Calculated properties

HSE06+D3 run on Zr2Hf3SSe9 (Cm, monoclinic), 2D slab, 1 ML finished: average nearest-neighbor distance ⟨dNN⟩ = 2.641 angstrom, distance between the outermost atomic planes = 3.207 angstrom, a-axis length = 3.749 angstrom, b-axis lattice constant = 32.42 angstrom
HSE06 hybrid DFT run on Ra2CdBi2 (C2/c), Li substituting for Cd, 1 in 6 finished: calculated largest energy gap near the Fermi level = 0.570 eV, calculated occupied-unoccupied gap = 0.000 eV
HSE06 hybrid DFT run on RhNb (001) surface (P21/m, monoclinic), 9.7 Å thick finished: E_vac − EF = 4.15 eV
DFT (PBEsol) run on Bi2Sb4S4Te5, point defect Ge_{Bi} (next to 2 S and 4 Te) in a sheet, substitution level 1/4 finished: E_vac − EF = 5.11 eV